Compound	Symmetry	Case	Theory	Remark	Result
TiTaO4	P2/c	-	optB88-vdW	-	formation energy -3.24 eV/atom
Al1 F12 Ga1 In4	C2/m	-	DFT-r2SCAN	-	density 5.113 g/cm³; mean distance to the nearest neighbour 1.907 Å; lattice constant a 9.893 Å; lattice constant b 7.199 Å; lattice constant c 7.921 Å; β of the conventional cell 115.5 °
Lu1 Sn2	Cmcm	(0 0 1)-oriented surface, 10.6-Å-thick slab	DFT-HSE06	-	density of states within about 0.2 eV of the Fermi level 0.465 states/eV per atom
Al1 Lu1 O3	Imma	neutral V_{O} defect (3-fold site), 40-atom host supercell	DSH	doubtful	computed widest gap near the Fermi level 3.863 eV
O7 Pt2 Tl2	Fd-3m	Ga_{Tl} defect, sublattice concentration 1/8	DD-RSH-CAM	-	computed widest gap near the Fermi level 2.297 eV; computed gap between filled and empty levels 2.297 eV
Ag5 Au1 Y6	P2/m	-	DFT-HSE06	doubtful: it includes the strain energy of another functional's geometry	formation energy -0.45 eV/atom
Hf1 Mg4 O8 Sn1	F-43m	neutral Liᵢ defect, 28-atom host supercell	DFT (LDA)	doubtful	net spin moment of the cell 0.000 μB; largest spin moment on one atom 0.000 μB
TiNb2Si2	P4/mbm	In substituting for Si, 1 in 12	optB88-vdW	doubtful: it includes the strain energy of another functional's geometry	substitution energy 2.49 eV
ZrTi2SnSe8	P2	-	DFT (LDA)	-	density of states within about 0.4 eV of the Fermi level 0.316 states/eV per atom
As1 Ge2 Pd6	P-62m	(10-10)-oriented surface, 11.9-Å-thick slab	HSE03	-	work function 4.65 eV
Ta8 W1	I4/mmm	(1 0 0)-oriented surface, 4.9-Å-thick slab	DFT-PBEsol	-	density of states within about 0.2 eV of the Fermi level 0.694 states/eV per atom
ordered In₀.₇₅Ga₀.₂₅P₀.₂₅Sb₀.₇₅	P1	Sn_{P} defect, sublattice concentration 1/4	r2SCAN+D3(BJ)	doubtful: it includes the strain energy of another functional's geometry	substitution energy 1.12 eV
Al8 Pd4 Sr1	C2/m	neutral V_{Al} defect (10-fold site), 26-atom host supercell	DFT-PBEsol	-	density of states within about 0.4 eV of the Fermi level 0.371 states/eV per atom
LaYMn4Si4	P4/mmm	neutral Si-on-Mn antisite, 30-atom cell	r2SCAN+rVV10	-	density of states within about 0.4 eV of the Fermi level 0.536 states/eV per atom; spin polarisation near the Fermi level -23.46 %; net spin moment of the cell 25.22 μB; largest spin moment on one atom 2.963 μB
Cr2 Nb1 W1	P4/mmm	neutral V_{Nb} defect, 32-atom cell, μi = μi(pure element)	MACE-MPA-0 (machine-learned potential)	-	formation energy 3.55 eV
As1 S1 Si1	-	two-dimensional (2D) nanosheet	DFT-r2SCAN	-	ionization energy 5.75 eV
CaTi2InGa3	Fmm2	-	PET-OMat-S (machine-learned potential)	-	formation energy -0.38 eV/atom
RaIrPtSe2O4	C2	-	mBEEF	-	computed band gap 0.00 eV
Ag1 F6 Na1	R-3	Mg_{Na} defect, sublattice concentration 1/4	OFR2	-	net spin moment of the cell 1 μB; largest spin moment on one atom 0.128 μB
AuAg2GeSe4	I-4	Cd substituting for Ag (site 2 of 2), 1 in 8	OFR2	-	density of states within about 0.4 eV of the Fermi level 0.470 states/eV per atom
Ca2Mg3Zn	P63/mmc	neutral Mg-on-Zn antisite, 36-atom cell, from the pure elements	DFT-r2SCAN	-	formation energy 0.30 eV
Au3In	-	(001) film, about 10 Å thick, with Sn for the outermost In	DFT-PBEsol	-	work function 4.68 eV
Mg5 Ni1	P-62m	Co_{Ni} defect, sublattice concentration 1/6	HSE12	-	density of states within about 0.4 eV of the Fermi level 0.295 states/eV per atom; spin polarisation near the Fermi level 0.07 %; largest spin moment on one atom 2.104 μB
Al1 Mo4 Nb5	P4/mmm	(1 1 0)-oriented surface, 9.1-Å-thick slab	HSE03	doubtful: it includes the strain energy of another functional's geometry	surface energy 2.61 J/m2
Cr2 Hg1 Se4	I4₁/amd	Ag_{Hg} defect, sublattice concentration 1/4	DFT-r2SCAN	-	lattice constant a 7.630 Å; lattice constant c 10.79 Å; mean distance from the doped site to its 4 nearest neighbours 2.587 Å; change in volume per atom -0.994 %
B1 TiC	-	Cu_{Ti} defect, sublattice concentration 1/16	DFT-r2SCAN	-	density of states within about 0.4 eV of the Fermi level 0.196 states/eV per atom
Au2 Sc1 Y2	P4/mbm	-	DFT-HSE06	-	computed band gap 0.00 eV
Cr1 I1 Te2	C2/m	two-dimensional (2D) nanosheet, 1-layer slab	rVV10	-	cleavage energy 0.37 J/m2
Cd3 Sb3 Tl2	P-1	-	DFT-PBEsol	-	lattice constant a 4.904 Å; lattice constant b 8.883 Å; lattice constant c 11.81 Å
Ba3 Ni1 O9 Ru2	P-3m1	-	DFT-r2SCAN	not the ground state	lattice constant a 5.679 Å; lattice constant c 6.960 Å
Nb5 V1	C2/m	(1 1 0)-oriented surface, 6.1-Å-thick slab	DFT (LDA)	-	density of states within about 0.2 eV of the Fermi level 1.348 states/eV per atom
CaNi4O8	R-3m	Cu substituting for Ni (site 1 of 2), 1 in 8	DFT-PBEsol	doubtful	density of states within about 0.4 eV of the Fermi level 0.603 states/eV per atom; net spin moment of the cell 0.005 μB; largest spin moment on one atom 1.238 μB; spin polarisation near the Fermi level 11.55 %